- rhombohedral BiNiO3 in R3, #146: r²SCAN+U high-frequency edge of the phonon DOS 557 cm-1, frequency of the highest longitudinal optical (LO) mode at the Γ point 555 cm-1, arithmetic mean of the phonon frequencies 299 cm-1, first-moment Debye temperature 574 K, maximum phonon gap width Δω_max 21 cm-1, zero-point energy correction 55.6 meV/atom
- orthorhombic NaY(BH4)4 in C2221, #20: DFT (r2SCAN) high-frequency edge of the phonon DOS 2586 cm-1, frequency of the highest longitudinal optical (LO) mode at the Γ point 2586 cm-1
- cryolite-type Na3ScCl6: DFT (r2SCAN) high-frequency edge of the phonon DOS 360 cm-1, frequency of the highest longitudinal optical (LO) mode at the Γ point 360 cm-1, arithmetic mean of the phonon frequencies 153 cm-1, first-moment Debye temperature 294 K, maximum phonon gap width Δω_max 32 cm-1, zero-point energy correction 28.5 meV/atom
- BaY2O4 in Fd-3m: DFT (r2SCAN) high-frequency edge of the phonon DOS 565 cm-1, arithmetic mean of the phonon frequencies 279 cm-1, first-moment Debye temperature 536 K, maximum phonon gap width Δω_max 55 cm-1, zero-point energy correction 51.9 meV/atom, cv at 298 K 0.388 J/g·K
- Sr2InRuO6 in P21/c: DFT (r2SCAN) high-frequency edge of the phonon DOS 753 cm-1, arithmetic mean of the phonon frequencies 306 cm-1, first-moment Debye temperature 587 K, maximum phonon gap width Δω_max 83 cm-1, zero-point energy correction 56.9 meV/atom, cv at 298 K 0.417 J/g·K
- Sr3ScRhO6 in R-3c: DFT (r2SCAN) high-frequency edge of the phonon DOS 639 cm-1, frequency of the highest longitudinal optical (LO) mode at the Γ point 639 cm-1, arithmetic mean of the phonon frequencies 308 cm-1, first-moment Debye temperature 590 K, maximum phonon gap width Δω_max 11 cm-1, zero-point energy correction 57.2 meV/atom
- LTT Nd2NiO4: r²SCAN+U high-frequency edge of the phonon DOS 706 cm-1, arithmetic mean of the phonon frequencies 291 cm-1, first-moment Debye temperature 559 K, maximum phonon gap width Δω_max 18 cm-1, zero-point energy correction 54.2 meV/atom, cv at 298 K 0.352 J/g·K
- orthorhombic Ba2CaPd3O6 in Fmmm, #69: DFT (r2SCAN) high-frequency edge of the phonon DOS 594 cm-1, frequency of the highest longitudinal optical (LO) mode at the Γ point 591 cm-1, arithmetic mean of the phonon frequencies 284 cm-1, first-moment Debye temperature 545 K, maximum phonon gap width Δω_max 19 cm-1, zero-point energy correction 52.8 meV/atom
- orthorhombic InAsSe in Pnma, #62: r²SCAN+rVV10 high-frequency edge of the phonon DOS 261 cm-1, arithmetic mean of the phonon frequencies 137 cm-1, first-moment Debye temperature 263 K, maximum phonon gap width Δω_max 22 cm-1, zero-point energy correction 25.5 meV/atom, cv at 298 K 0.266 J/g·K
- cubic Hf3Ni3As4 in I-43d, #220: DFT (r2SCAN) high-frequency edge of the phonon DOS 302 cm-1, arithmetic mean of the phonon frequencies 173 cm-1, first-moment Debye temperature 331 K, maximum phonon gap width Δω_max 11 cm-1, zero-point energy correction 32.1 meV/atom, cv at 298 K 0.231 J/g·K
- trigonal HgSnSe in P3m1, #156: r²SCAN+rVV10 (remark: may be too low, without LO-TO splitting) high-frequency edge of the phonon DOS 168 cm-1
- pyrochlore Tm2Mn2O7: r²SCAN+U high-frequency edge of the phonon DOS 759 cm-1, arithmetic mean of the phonon frequencies 382 cm-1, first-moment Debye temperature 732 K, maximum phonon gap width Δω_max 34 cm-1, zero-point energy correction 71.0 meV/atom, cv at 298 K 0.363 J/g·K
- orthorhombic Na2CoGeO4 in Pmn21, #31: r²SCAN+U high-frequency edge of the phonon DOS 798 cm-1, frequency of the highest longitudinal optical (LO) mode at the Γ point 795 cm-1, arithmetic mean of the phonon frequencies 340 cm-1, first-moment Debye temperature 652 K, maximum phonon gap width Δω_max 121 cm-1, zero-point energy correction 63.2 meV/atom
- cubic LaCr2Al20 in Fd-3m, #227: DFT (r2SCAN) high-frequency edge of the phonon DOS 413 cm-1, arithmetic mean of the phonon frequencies 233 cm-1, first-moment Debye temperature 447 K, maximum phonon gap width Δω_max 17 cm-1, zero-point energy correction 43.4 meV/atom, cv at 298 K 0.653 J/g·K
- monoclinic CrPTeS3 in C2/m, #12: r²SCAN+rVV10 high-frequency edge of the phonon DOS 599 cm-1, frequency of the highest longitudinal optical (LO) mode at the Γ point 599 cm-1, arithmetic mean of the phonon frequencies 244 cm-1, first-moment Debye temperature 468 K, maximum phonon gap width Δω_max 117 cm-1, zero-point energy correction 45.4 meV/atom
- Ba4Sn3O10 in I4/mmm: DFT (r2SCAN) high-frequency edge of the phonon DOS 742 cm-1, frequency of the highest longitudinal optical (LO) mode at the Γ point 699 cm-1, arithmetic mean of the phonon frequencies 280 cm-1, first-moment Debye temperature 538 K, maximum phonon gap width Δω_max 42 cm-1, zero-point energy correction 52.1 meV/atom
- monoclinic CaMoN3 in C2/m, #12: DFT (r2SCAN) high-frequency edge of the phonon DOS 991 cm-1, arithmetic mean of the phonon frequencies 396 cm-1, first-moment Debye temperature 759 K, maximum phonon gap width Δω_max 126 cm-1, zero-point energy correction 73.6 meV/atom, cv at 298 K 0.513 J/g·K
- rhombohedral CaHgO2 in R-3m, #166: DFT (r2SCAN) high-frequency edge of the phonon DOS 736 cm-1, frequency of the highest longitudinal optical (LO) mode at the Γ point 736 cm-1, arithmetic mean of the phonon frequencies 279 cm-1, first-moment Debye temperature 535 K, maximum phonon gap width Δω_max 192 cm-1, zero-point energy correction 51.9 meV/atom
- monoclinic La2ScVS6 in P21/c, #14: DFT (r2SCAN) (remark: may be too low, without LO-TO splitting) high-frequency edge of the phonon DOS 371 cm-1
- laurionite-type Sr(OH)I: DFT (r2SCAN) high-frequency edge of the phonon DOS 3773 cm-1, frequency of the highest longitudinal optical (LO) mode at the Γ point 3773 cm-1, arithmetic mean of the phonon frequencies 521 cm-1, first-moment Debye temperature 1000 K, maximum phonon gap width Δω_max 3153 cm-1, zero-point energy correction 96.9 meV/atom
- hexagonal Mo2TeSe3 in P-6m2, #187: r²SCAN+rVV10 high-frequency edge of the phonon DOS 349 cm-1, arithmetic mean of the phonon frequencies 191 cm-1, first-moment Debye temperature 367 K, maximum phonon gap width Δω_max 10 cm-1, zero-point energy correction 35.6 meV/atom, cv at 298 K 0.248 J/g·K
- monoclinic CuZn3O(PO4)2 in C2/m, #12: DFT (r2SCAN) high-frequency edge of the phonon DOS 1207 cm-1, frequency of the highest longitudinal optical (LO) mode at the Γ point 1205 cm-1
- monoclinic RbBS3 in P21/c, #14: DFT (r2SCAN) high-frequency edge of the phonon DOS 756 cm-1, arithmetic mean of the phonon frequencies 294 cm-1, first-moment Debye temperature 564 K, maximum phonon gap width Δω_max 89 cm-1, zero-point energy correction 54.7 meV/atom, cv at 298 K 0.524 J/g·K
- triclinic Al2Si4O10(O2) in P-1, #2: r²SCAN+rVV10 high-frequency edge of the phonon DOS 1221 cm-1, frequency of the highest longitudinal optical (LO) mode at the Γ point 1221 cm-1, arithmetic mean of the phonon frequencies 544 cm-1, first-moment Debye temperature 1044 K, maximum phonon gap width Δω_max 0 cm-1, zero-point energy correction 101.2 meV/atom
- orthorhombic Cu2RhF6 in Pnnm, #58: DFT (r2SCAN) (remark: may be too low, without LO-TO splitting) high-frequency edge of the phonon DOS 503 cm-1
- monoclinic SrCuInSe3 in P21/m, #11: r²SCAN+rVV10 high-frequency edge of the phonon DOS 216 cm-1, frequency of the highest longitudinal optical (LO) mode at the Γ point 216 cm-1, arithmetic mean of the phonon frequencies 124 cm-1, first-moment Debye temperature 237 K, maximum phonon gap width Δω_max 0 cm-1, zero-point energy correction 23.0 meV/atom
- tetragonal Sr3AlO4F in I4/mcm, #140: DFT (r2SCAN) high-frequency edge of the phonon DOS 824 cm-1, frequency of the highest longitudinal optical (LO) mode at the Γ point 824 cm-1, arithmetic mean of the phonon frequencies 299 cm-1, first-moment Debye temperature 574 K, maximum phonon gap width Δω_max 191 cm-1, zero-point energy correction 55.6 meV/atom
- KLuO2 in R-3m: DFT (r2SCAN) high-frequency edge of the phonon DOS 530 cm-1, frequency of the highest longitudinal optical (LO) mode at the Γ point 523 cm-1, arithmetic mean of the phonon frequencies 262 cm-1, first-moment Debye temperature 502 K, maximum phonon gap width Δω_max 12 cm-1, zero-point energy correction 48.7 meV/atom
- genthelvite (Zn4Be3Si3O12S): DFT (r2SCAN) high-frequency edge of the phonon DOS 1035 cm-1, frequency of the highest longitudinal optical (LO) mode at the Γ point 1035 cm-1, arithmetic mean of the phonon frequencies 489 cm-1, first-moment Debye temperature 938 K, maximum phonon gap width Δω_max 70 cm-1, zero-point energy correction 90.9 meV/atom
- antifluorite Rb2Se: r²SCAN+rVV10 high-frequency edge of the phonon DOS 142 cm-1, frequency of the highest longitudinal optical (LO) mode at the Γ point 142 cm-1, arithmetic mean of the phonon frequencies 78 cm-1, first-moment Debye temperature 150 K, maximum phonon gap width Δω_max 0 cm-1, zero-point energy correction 14.5 meV/atom
- monoclinic CuGeO3 in C2/m, #12: r²SCAN+rVV10 high-frequency edge of the phonon DOS 860 cm-1, frequency of the highest longitudinal optical (LO) mode at the Γ point 851 cm-1, arithmetic mean of the phonon frequencies 393 cm-1, first-moment Debye temperature 753 K, maximum phonon gap width Δω_max 34 cm-1, zero-point energy correction 73.0 meV/atom
- tetragonal RbLaSe4 in P4/nbm, #125: r²SCAN+rVV10 high-frequency edge of the phonon DOS 267 cm-1, arithmetic mean of the phonon frequencies 117 cm-1, first-moment Debye temperature 225 K, maximum phonon gap width Δω_max 81 cm-1, zero-point energy correction 21.8 meV/atom, cv at 298 K 0.268 J/g·K